When a 2D form of InSe is calculated with PBE+D3(BJ), the IP is 5.97 eV. We ran DFT (r2SCAN) on ordered Ge0.25Si0.75 (010) (Pmc2_1, orthorhombic) (20.1 Å film, hydrogen-capped) and found that its IP is 4.46 eV. We ran DFT-PBE on the (0001) surface of beta-Ge3N4 (P63/m) (6.2 Å film) and found that its IP is 6.32 eV. When a 2D form of CrOBr is calculated with DFT-PBE, the IP is 5.33 eV. We ran DFT-PBE on B1 CdO (001) (4.7 Å film) and found that its IP is 4.92 eV. We ran DFT (r2SCAN) on Sc2BiO4Br (101) (P4/mmm, tetragonal) (3.6 Å film) and found that its IP is 5.94 eV. We ran BLYP on a 2D form of ordered Sn0.25Ge0.75O (remark: doubtful) and found that its IP is 5.18 eV. We ran DFT-PBE on the (11-20) surface of BiSb (R3m) (8.9 Å film) and found that its IP is 4.29 eV. We ran HSE06@PBE on anatase HfO2 (001) (7.8 Å film) and found that its IP is 7.15 eV. We ran HSE06@PBE on the (110) surface of zinc-blende CdSe (F-43m) (4.3 Å film) and found that its IP is 6.24 eV. Measurements on CdSe (phase not stated) find an ionisation energy of 6.62 eV (single crystal, (110) face, 1x1 surface). We ran HSE06@PBE on the (001) surface of Hf2S3O (P21) (19.7 Å film) and found that its IP is 5.74 eV. When ordered PbS0.5Se0.5 (11-20) (R-3m, rhombohedral) (8.5 Å film) is calculated with LAK, the IP is 4.82 eV. We ran DFT-PBE on MgInAlO4 (11-20) (R3m, rhombohedral) (6.6 Å film) and found that its IP is 5.84 eV. We ran DFT-PBEsol on a slab cut parallel to the (001) plane of ZrSiO4 (about 13 Å thick) and found that its IP is 7.45 eV. We ran HSE06@PBE on a 2D form of orthorhombic TlI (3 layers) and found that its IP is 5.48 eV. As measured, TlI (Cmcm) has an ionisation energy of 5.6 eV (photoelectric emission). We ran PBE+D3(BJ) on a 2D form of In6TeSSe4 (Cm, monoclinic) (1 layer) (remark: doubtful) and found that its IP is 5.76 eV. When B1 YN (001) (9.7 Å film) is calculated with HSE06@PBE, the IP is 3.90 eV. We ran HSE06@PBE on ordered Ga0.2Al0.8P (100) (Imm2, orthorhombic) (5.8 Å film) and found that its IP is 6.03 eV. We ran HSE06@PBE on the (111) face of strontiofluorite (SrF2) (6.6 Å film) and found that its IP is 9.47 eV. When SrF2 (Fm-3m) is measured, the ionisation energy is 10.96 eV (printed as work function, counted from valence band top). We ran r²SCAN+rVV10 on a 2D form of MnCrAl2O4Cl4 (Fmm2, orthorhombic) (1 layer) (remark: doubtful) and found that its IP is 6.60 eV. When alpha-Ga2O3 (0001) (4.5 Å film) is calculated with SCAN, the IP is 6.35 eV. We ran DFT-PBEsol on ordered Na0.5Li0.5Cl (110) (P4/mmm, tetragonal) (5.4 Å film) and found that its IP is 6.95 eV. When the (001) surface of rock-salt CdS (Fm-3m) (10.8 Å film) is calculated with DFT-PBEsol, the IP is 5.19 eV. As measured, CdS (P63mc) has an ionisation energy of 7.21 eV. When a 2D form of ordered TiCl1.5Br1.5 is calculated with DFT-PBE (remark: doubtful), the IP is 5.18 eV. We ran HSE06@PBE on rutile GeO2 (110) (12.5 Å film) and found that its IP is 9.29 eV. We ran DFT-PBEsol on MgZnHF3 (110) (Cmcm, orthorhombic) (9.0 Å film) and found that its IP is 7.68 eV. When InGaAl2N4 (010) (Cm, monoclinic) (4.8 Å film) is calculated with DFT-PBEsol, the IP is 5.37 eV. We ran rSCAN on a 2D form of ZrSSe (P-3m1, trigonal) (1 layer) (remark: doubtful) and found that its IP is 6.20 eV. We ran DFT-PBE on PtS2 (111) (Pa-3, cubic) (10.1 Å film) and found that its IP is 5.96 eV. When the (11-20) surface of In4AlAs2Sb3 (R3m) (6.8 Å film) is calculated with DFT (r2SCAN), the IP is 5.00 eV. When a Cr_{W} center in a sheet of WSSe (14.3% Cr) is calculated with DFT-PBE (remark: doubtful), the IP is 4.98 eV. When a 2D form of BN (P-6m2, hexagonal) (1 layer) is calculated with hybrid DFT (HSE06), the IP is 6.58 eV.